First-principles data

Formula; System; Functional; Remark; Result
Si(111) with a full monolayer of H in on-top sites; "band of the rock of CH3 bonded to C (mixed with the C-C stretch of CH3 bonded to C; the higher in wavenumber of 2 such; 3 modes per cell) at the reacting site after the step Si-H* + Hf(NEtMe)4 → Si-Hf(NEtMe)3* + HNEtMe, A_cell = 1.2 nm²"; GGA-PBEsol; the product may have lower forms; harmonic wavenumber (intensity-weighted mean) 1045 cm-1
ZrO₂:Y,Nb (3.12 and 3.12 cat%, respectively) in the monoclinic P21/c phase; fully relaxed, single Zr₃₀YNbO₆₄ SQS; r²SCAN; -; "mean static permittivity (at fixed strain) 20.5; lowest principal static permittivity (at fixed strain) 16.7; middle principal static permittivity (at fixed strain) 21.5; highest principal static permittivity (at fixed strain) 23.3"